Calculated properties

ZrAl3 (No. 12), Cd-for-Al substitution (site 3 of 3), site fraction 1/24
functional: PBE
N(E) within ~0.4 eV of E_F: 0.277 states/eV per atom

GaAlP2 (No. 156), O-for-P substitution (next to 3 Al and 1 Ga), site fraction 1/18
functional: LDA
remark: doubtful: it includes the strain energy of another functional's geometry
energy of substitution: -2.0 eV

Heusler VMn2Al (No. 225), (110) surface, film thickness 8.2 Å
functional: PBE
remark: doubtful
vacuum work function: 4.7 eV

SnSi5 (No. 156), (11-20) surface, 6.0 Å thick hydrogen-passivated film
functional: LDA
conduction band minimum below the vacuum level: 3.5 eV

Mo2S3Se (C2/m), sheet, 1 layer
functional: LDA
cleavage energy E_cl: 0.3 J m⁻²

geikielite (MgTiO3) (No. 148), (11-20) surface, film thickness 5.1 Å
functional: PBE
mean NN distance: 1.894 Å
slab thickness between the outermost nuclei: 4.228 Å
minimum distance between any two atoms: 1.812 Å

HfZrTiN3 (No. 44), (010) surface, film thickness 6.7 Å
functional: r2SCAN
vacuum work function: 2.4 eV

SnSSe (No. 5), Sb-for-Se substitution (site 2 of 2), site fraction 1/8
functional: PBE
length of lattice vector a: 13.27 Å
unit cell dimension b: 7.563 Å
c: 7.736 Å
avg. dopant–NN distance (3 neighbors): 2.982 Å
ΔV/V (per-atom volumes): 0.477 %

CdSn5O6 (No. 25), F-for-O substitution (site 1 of 4), site fraction 1/12
functional: SevenNet-0 (machine-learned potential)
remark: doubtful: it includes the strain energy of another functional's geometry
energy of substitution: -0.8 eV

wurtzite CuCl (P63mc), (10-10) surface, 10.0 Å film
functional: PBE
surface formation energy: -0.1 J m⁻²

CsRbSnCl6 (No. 216)
functional: PBEsol
static k value: 7

ScAlN2 (No. 166), Hg-for-Al substitution, site fraction 1/8
functional: HSE06
calculated largest spacing between adjacent energy levels near the Fermi level: 0.669 eV
calculated highest occupied to lowest unoccupied eigenvalue gap: 0.000 eV
cell spin magnetic moment: 1 Bohr magnetons
largest atomic spin magnetic moment: 0.121 Bohr magnetons